Simulation summary

Hf4S5Se3 (Cm), sheet, 1 layer; HSE06@PBE; calculated Eg (direct) 1.840 eV
Ga3AsSb2 (Cm), neutral Sb-on-As antisite (SbAs), 30-atom cell; PBE; calculated HOMO-LUMO energy gap ΔEHL 0.000 eV
LuSc3N4 (R-3m), Ca at the Sc position (CaSc) (site 1 of 2), 1 in 12; PET-OMat-S (machine-learned potential); substitutional energy 3.18 eV
RuRh (P-6m2), (11-20)-oriented surface, 6.7 Å film; PBEsol; E_vac − EF 4.56 eV
LaTeCl (Pnma), neutral vacant La site (VLa), 24-atom cell; PBEsol; maximum spin magnetic moment on a single atom 0.194 μB
MgZn2O3 (Imm2), (010)-oriented surface, 4.9 Å film; PBE; conduction band minimum below the vacuum level 4.01 eV
MnFe (P4/mmm), (110)-oriented surface, 5.1 Å film; PBEsol (remark: doubtful); E_surf 3.98 J m-2
WGeSi (Cm); PBE; length of lattice vector a 12.74 angstrom; lattice constant b 3.285 angstrom; lattice constant c 8.066 angstrom; conventional unit-cell parameter β 129.2 degrees
MgAl2 (Cmcm), (100)-oriented surface, 6.2 Å film; r2SCAN; calculated band gap 0.00 eV
4H-SiC, (10-10)-oriented surface, 5.3 Å film, hydrogen-capped; PBE0@PBE; conduction band minimum below the vacuum level 1.22 eV
Sc2AlN3 (Immm), (001) surface, 18.3 Å film; PBEsol; E_surf 2.85 J m-2
SrTiO3 (P4/mbm); PBEsol; length of lattice vector a 5.510 angstrom; lattice constant c 3.896 angstrom; ρ 5.153 g/cm3; mean distance to the closest neighbouring atom 2.108 angstrom; average distance between Ti and its 6 nearest neighbours 1.948 angstrom [measured: SrTiO3 (Pm-3m): density 5.13 g/cm³ (synthetic)]
ordered In1.5Ga0.5O3 (R3), neutral In self-interstitial (In_i), 40-atom cell; PBE; largest displacement of a host atom 0.685 angstrom
Be4TeO7 (F-43m), Ga at the Be position (GaBe), 1 in 16; PBE; length of lattice vector a 7.755 angstrom; average distance from the dopant site to its 4 nearest neighbors 1.821 angstrom; per-atom volume change ΔV/V0 3.790 %
diamond-cubic Ge (Fd-3m), (110)-oriented surface, 14.3 Å film, hydrogen-capped; r2SCAN; excess energy per unit surface area vs. the bulk and free H2 molecules 0.337 J m-2
PdNiGe (Amm2), (010) surface, 5.5 Å film; PBE; mean distance to the closest neighbouring atom 2.398 angstrom; separation of the film's two opposite outermost atomic planes 4.267 angstrom; smallest interatomic separation 2.314 angstrom